First-principles data

crystal, symmetry, system, functional, result
V4W5, #12, -, DFT (r2SCAN), density of states N(E) averaged over approximately EF ± 0.2 eV 0.688 states/eV per atom
FePt2 (001) surface, #141, 17.2 Å film, DFT (r2SCAN), density of states N(E) averaged over approximately EF ± 0.2 eV 0.704 states/eV per atom; spin polarization around the Fermi energy -38.49 %; maximum local spin moment 3.603 μB
Zr5Ru (100) surface, #12, 20.5 Å film, r2SCAN+SOC, density of states N(E) averaged over approximately EF ± 0.2 eV 1.163 states/eV per atom
ZrPd3, I4/mmm, -, SOGGA, density of states N(E) averaged over approximately EF ± 0.2 eV 0.391 states/eV per atom; mean Fermi velocity ⟨vF⟩ 4.641 10⁵ m/s; Hill shear modulus 83.04 GPa; Young's modulus E in the Hill approximation 218.5 GPa; second-order elastic constant C11 263.1 GPa; second-order elastic constant C12 164.3 GPa
Co2Al3, #166, -, r2SCAN+rVV10, density of states N(E) averaged over approximately EF ± 0.2 eV 0.592 states/eV per atom; spin polarization around the Fermi energy -48.72 %; maximum local spin moment 1.094 μB
CoPt2Cu (100) surface, #139, 7.6 Å film, DFT (r2SCAN), density of states N(E) averaged over approximately EF ± 0.2 eV 0.741 states/eV per atom; spin polarization around the Fermi energy -38.26 %; maximum local spin moment 2.328 μB
Hf2GaC, P63/mmc, -, hybrid DFT (HSE06), density of states N(E) averaged over approximately EF ± 0.2 eV 0.235 states/eV per atom
ScRu4Sn6, I-42m, "(001) surface, 9.8 Å film", DFT-PBEsol, density of states N(E) averaged over approximately EF ± 0.2 eV 0.717 states/eV per atom
BaSrZnAl, R3m, -, vdW-DF3-opt2, density of states N(E) averaged over approximately EF ± 0.2 eV 1.132 states/eV per atom; mean Fermi velocity ⟨vF⟩ 2.275 10⁵ m/s
Ti3In (100) surface, #139, 8.0 Å film, DFT-PBEsol, density of states N(E) averaged over approximately EF ± 0.2 eV 1.225 states/eV per atom
Nb2FePd (110) surface, #123, 6.0 Å film, DFT (r2SCAN), density of states N(E) averaged over approximately EF ± 0.2 eV 0.937 states/eV per atom
ScNiP (010) surface, #62, 3.7 Å film, AM05, density of states N(E) averaged over approximately EF ± 0.2 eV 0.610 states/eV per atom
La2RhSn4 (110) surface, #38, 8.1 Å film, hybrid DFT (HSE06), density of states N(E) averaged over approximately EF ± 0.2 eV 0.511 states/eV per atom
Y3NiAl3Ge2 (10-10) surface, #189, 6.0 Å film, hybrid DFT (HSE06), density of states N(E) averaged over approximately EF ± 0.2 eV 0.275 states/eV per atom
Y4RhNi (110) surface, #15, 12.4 Å film, DFT-PBEsol, density of states N(E) averaged over approximately EF ± 0.2 eV 1.097 states/eV per atom
Ni6GeTe2, #107, -, HSEsol, density of states N(E) averaged over approximately EF ± 0.2 eV 0.413 states/eV per atom